First-principles data

| Crystal | Space group | Theory | Remark | Result |
|---|---|---|---|---|
| Cd7S4TeSe2 | Cm | r²SCAN | - | hole mass (harmonic mean over directions) 0.384 m_e; highest zone-centre vibration of the computed cell 285.6 cm⁻¹; energy of mixing from Cd7S4Se3 and Cd7S4Te3 in the Imm2 structure 1.595 meV/atom |
| YTlSTe | R3m, no. 160 | GGA-PBEsol | - | hole mass (harmonic mean over directions) 0.278 m_e; shear modulus (Hill average) 17.85 GPa; Young's modulus (Hill average) 45.95 GPa; elastic constant C11 66.20 GPa; elastic constant C12 23.77 GPa |
| Ba2CaSe3 | P-3m1, no. 164 | GGA-PBEsol | - | hole mass (harmonic mean over directions) 0.466 m_e; shear modulus (Hill average) 24.78 GPa; Young's modulus (Hill average) 62.46 GPa; elastic constant C11 72.33 GPa; elastic constant C12 24.58 GPa |
| LiNb3O8 (lithium triniobate) | C2/c, no. 15 | GGA-PBEsol | - | hole mass (harmonic mean over directions) 1.920 m_e; shear modulus (Hill average) 56.24 GPa; Young's modulus (Hill average) 142.8 GPa; Poisson's ratio (Hill average) 0.269; longitudinal speed of sound in a polycrystal 5.957 km/s |
| HfSnGe2O8 | Pmmm, no. 47 | AM05 | - | hole mass (harmonic mean over directions) 1.509 m_e |
| LiCuGa2Se3S | P1, no. 1 | r2SCAN+rVV10 | - | hole mass (harmonic mean over directions) 0.516 m_e; energy of mixing from LiCuGa2Se4 and LiCuGa2S4 in the I-4 structure 3.035 meV/atom |
| AuAlSSe | I212121 | SG4 | - | hole mass (harmonic mean over directions) 0.815 m_e |
| KNbS3 | Amm2 | TASK | - | hole mass (harmonic mean over directions) 0.582 m_e |
| In4GaP4As | Imm2, no. 44 | SOGGA | - | hole mass (harmonic mean over directions) 0.111 m_e |
| KNa3S2 | P-4m2, no. 115 | r²SCAN | doubtful | hole mass (harmonic mean over directions) 4.619 m_e |
| LaThN2I | P21/m, no. 11 | GGA-PBEsol | doubtful | hole mass (harmonic mean over directions) 1.537 m_e |
| BeCN2 | I-4m2 | GGA-PBEsol | doubtful | hole mass (harmonic mean over directions) 0.748 m_e |